DFT results

Q: What does DFT-r2SCAN give for Sc3Cu2 (space group P4/mmm)?
A: The bare plasma frequency ωpl is 3.50 eV, the square root of the mean-square Fermi velocity is 3.49 ×10⁵ m/s, the interconnect figure of merit ρλ is 15.3 ×10⁻¹⁶ Ω m², the min. plasma freq. is 1.28 eV, the maximum Drude plasma frequency is 4.19 eV and the electrical resistivity times electron mean free path (ρ·λ) for transport along the best axis is 10.9 ×10⁻¹⁶ Ω m².

Q: What does DFT-r2SCAN give for BaAu₃P (space group Cmcm)?
A: The bare plasma frequency ωpl is 3.24 eV, the square root of the mean-square Fermi velocity is 4.70 ×10⁵ m/s, the interconnect figure of merit ρλ is 23.2 ×10⁻¹⁶ Ω m², the min. plasma freq. is 3.09 eV, the maximum Drude plasma frequency is 3.44 eV and the electrical resistivity times electron mean free path (ρ·λ) for transport along the best axis is 19.8 ×10⁻¹⁶ Ω m².

Q: What does r2SCAN+rVV10 give for La4RhPtBr2 (space group P2/m)?
A: The bare plasma frequency ωpl is 2.43 eV, the square root of the mean-square Fermi velocity is 3.35 ×10⁵ m/s, the interconnect figure of merit ρλ is 29.0 ×10⁻¹⁶ Ω m², the min. plasma freq. is 1.01 eV, the maximum Drude plasma frequency is 3.10 eV and the electrical resistivity times electron mean free path (ρ·λ) for transport along the best axis is 17.6 ×10⁻¹⁶ Ω m².

Task: estimate the DFT-r2SCAN result for Mg₆In₅Sn (space group Immm).
Answer: bare plasma frequency ωpl 8.20 eV, square root of the mean-square Fermi velocity 12.7 ×10⁵ m/s, interconnect figure of merit ρλ 9.77 ×10⁻¹⁶ Ω m², min. plasma freq. 7.50 eV, maximum Drude plasma frequency 8.56 eV and electrical resistivity times electron mean free path (ρ·λ) for transport along the best axis 9.10 ×10⁻¹⁶ Ω m²

Q: What does DFT-r2SCAN give for Sr3Pt3Ga8 (space group Immm)?
A: The bare plasma frequency ωpl is 3.50 eV, the square root of the mean-square Fermi velocity is 6.50 ×10⁵ m/s, the interconnect figure of merit ρλ is 27.3 ×10⁻¹⁶ Ω m², the min. plasma freq. is 3.22 eV, the maximum Drude plasma frequency is 3.92 eV and the electrical resistivity times electron mean free path (ρ·λ) for transport along the best axis is 20.0 ×10⁻¹⁶ Ω m².

Q: What does DFT-r2SCAN give for LaNb₈O₁₄ (space group Pbam)?
A: The bare plasma frequency ωpl is 1.33 eV, the square root of the mean-square Fermi velocity is 2.33 ×10⁵ m/s, the interconnect figure of merit ρλ is 69.4 ×10⁻¹⁶ Ω m², the min. plasma freq. is 0.72 eV, the maximum Drude plasma frequency is 2.04 eV and the electrical resistivity times electron mean free path (ρ·λ) for transport along the best axis is 31.1 ×10⁻¹⁶ Ω m².

Q: What does DFT-r2SCAN give for ScRuSi (space group Pnma)?
A: The bare plasma frequency ωpl is 3.27 eV, the square root of the mean-square Fermi velocity is 2.79 ×10⁵ m/s, the interconnect figure of merit ρλ is 13.7 ×10⁻¹⁶ Ω m², the min. plasma freq. is 2.35 eV, the maximum Drude plasma frequency is 4.04 eV and the electrical resistivity times electron mean free path (ρ·λ) for transport along the best axis is 9.70 ×10⁻¹⁶ Ω m².

Q: What does DFT-r2SCAN give for Cu₁₅Zn₄In (space group P4/mmm)?
A: The bare plasma frequency ωpl is 7.84 eV, the square root of the mean-square Fermi velocity is 10.2 ×10⁵ m/s, the interconnect figure of merit ρλ is 8.37 ×10⁻¹⁶ Ω m², the min. plasma freq. is 7.48 eV, the maximum Drude plasma frequency is 8.01 eV and the electrical resistivity times electron mean free path (ρ·λ) for transport along the best axis is 8.01 ×10⁻¹⁶ Ω m².

Q: What does DFT-r2SCAN give for Y₃Rh₉Sn₃Si₂ (space group P-62m)?
A: The bare plasma frequency ωpl is 2.38 eV, the square root of the mean-square Fermi velocity is 4.43 ×10⁵ m/s, the interconnect figure of merit ρλ is 42.3 ×10⁻¹⁶ Ω m², the min. plasma freq. is 1.34 eV, the maximum Drude plasma frequency is 3.66 eV and the electrical resistivity times electron mean free path (ρ·λ) for transport along the best axis is 18.9 ×10⁻¹⁶ Ω m².

Task: estimate the DFT-r2SCAN result for Ag₂ZrIn (space group Fm-3m).
Answer: bare plasma frequency ωpl 4.86 eV, square root of the mean-square Fermi velocity 7.00 ×10⁵ m/s and interconnect figure of merit ρλ 14.6 ×10⁻¹⁶ Ω m²

Task: estimate the DFT-r2SCAN result for Mg₃Pd₂Au₂ (space group C2/m).
Answer: bare plasma frequency ωpl 6.56 eV, square root of the mean-square Fermi velocity 9.41 ×10⁵ m/s, interconnect figure of merit ρλ 11.1 ×10⁻¹⁶ Ω m², min. plasma freq. 6.52 eV, maximum Drude plasma frequency 6.58 eV and electrical resistivity times electron mean free path (ρ·λ) for transport along the best axis 11.0 ×10⁻¹⁶ Ω m²

Q: What does DFT-r2SCAN give for LaAu (space group Cmcm)?
A: The bare plasma frequency ωpl is 4.02 eV, the square root of the mean-square Fermi velocity is 5.24 ×10⁵ m/s, the interconnect figure of merit ρλ is 17.0 ×10⁻¹⁶ Ω m², the min. plasma freq. is 3.85 eV, the maximum Drude plasma frequency is 4.22 eV and the electrical resistivity times electron mean free path (ρ·λ) for transport along the best axis is 15.2 ×10⁻¹⁶ Ω m².